Calculated properties

Task: estimate the HISS result for a Ni_i center in gallium nitride (μ_tot(q = +1) = 1 μB, μ_tot(q = 0) = 0 μB) (remark: such values missed their lab check).
Answer: relaxation energy (charge +1, from the geometry of charge 0) 0.98 eV, Huang Rhys factor (charge +1, from the geometry of charge 0) 38, effective phonon energy (charge +1, along the +1/0 configuration coordinate) 23 meV, relaxation energy (charge 0, from the geometry of charge +1) 0.87 eV, Huang Rhys factor (charge 0, from the geometry of charge +1) 30 and effective phonon energy (charge 0, along the +1/0 configuration coordinate) 26 meV